First-principles data

Formula & Symmetry & Case & Functional & Remark & Defect formation energy [eV] \\
\hline
HfPdSi & Pnma & neutral Hf vacancy, 24-atom cell, from the pure elements & PET-MAD-S 1.6 (machine-learned potential) & - & 3.76 \\
Sc5Al3N8 & P-6m2 & neutral N vacancy (site 2 of 5), 48-atom cell, from the pure elements & PBEsol & - & 4.01 \\
ordered Sc0.5Al0.5N & P3m1, no. 156 & neutral Cu interstitial defect (Cu_i), 36-atom cell, from the pure elements & LDA & doubtful: it includes the strain energy of another functional's geometry & 3.66 \\
Cs2HF & R-3m, no. 166 & neutral Cu interstitial defect (Cu_i), 28-atom cell, from the pure elements & PET-OMat-S (machine-learned potential) & - & 1.24 \\